First-principles data

## HgSbP in P3m1, No. 156
Eliashberg theory (on r2SCAN's linear response, with PBEsol's spin-orbit correction) results
coherence length without defects in r2SCAN, with any correction for spin-orbit coupling: 163 nm
product of λ and the phonons' mean square energy in r2SCAN, with any correction for spin-orbit coupling: 157 meV²
logarithmic mean energy of the phonons that couple in r2SCAN, with any correction for spin-orbit coupling: 6.7 meV

## tin sesquisulfide in P-3m1, No. 164
Eliashberg theory (on r2SCAN's linear response, with PBEsol's spin-orbit correction) results
coherence length without defects in r2SCAN, with any correction for spin-orbit coupling: 542 nm
product of λ and the phonons' mean square energy in r2SCAN, with any correction for spin-orbit coupling: 113 meV²
logarithmic mean energy of the phonons that couple in r2SCAN, with any correction for spin-orbit coupling: 7.7 meV

## HfTiCN in R3m, No. 160
Eliashberg theory (on r2SCAN's linear response, with PBEsol's spin-orbit correction) results
coherence length without defects in r2SCAN, with any correction for spin-orbit coupling: 324 nm
product of λ and the phonons' mean square energy in r2SCAN, with any correction for spin-orbit coupling: 1071 meV²
logarithmic mean energy of the phonons that couple in r2SCAN, with any correction for spin-orbit coupling: 36.2 meV

## hexagonal PtPb
Eliashberg theory (on r2SCAN's linear response, with PBEsol's spin-orbit correction) results
coherence length without defects in r2SCAN, with any correction for spin-orbit coupling: 244 nm
product of λ and the phonons' mean square energy in r2SCAN, with any correction for spin-orbit coupling: 57 meV²
logarithmic mean energy of the phonons that couple in r2SCAN, with any correction for spin-orbit coupling: 7.3 meV

## TaMoN in P4/nmm, No. 129
Eliashberg theory (on r2SCAN's linear response, with PBEsol's spin-orbit correction) results
coherence length without defects in r2SCAN, with any correction for spin-orbit coupling: 1965 nm
product of λ and the phonons' mean square energy in r2SCAN, with any correction for spin-orbit coupling: 378 meV²
logarithmic mean energy of the phonons that couple: 21.8 meV

## W2B in I4/m
Eliashberg theory (on r2SCAN's linear response, with PBEsol's spin-orbit correction) results
coherence length without defects in r2SCAN, with any correction for spin-orbit coupling: 81 nm
product of λ and the phonons' mean square energy in r2SCAN, with any correction for spin-orbit coupling: 510 meV²
logarithmic mean energy of the phonons that couple in r2SCAN, with any correction for spin-orbit coupling: 20.3 meV

## β-WB in Cmcm
Eliashberg theory (on r2SCAN's linear response, with PBEsol's spin-orbit correction) results
coherence length without defects in r2SCAN, with any correction for spin-orbit coupling: 92 nm
product of λ and the phonons' mean square energy in r2SCAN, with any correction for spin-orbit coupling: 901 meV²
logarithmic mean energy of the phonons that couple in r2SCAN, with any correction for spin-orbit coupling: 23.5 meV

## Ba2PtAl in Amm2, spin-orbit: if heavy
Eliashberg theory (on r2SCAN's linear response, with PBEsol's spin-orbit correction) results
coherence length without defects in r2SCAN, with any correction for spin-orbit coupling: 171 nm
spread of the superconducting gap over the Fermi surface in r2SCAN, with any correction for spin-orbit coupling: 48 %
product of λ and the phonons' mean square energy: 89.8 meV²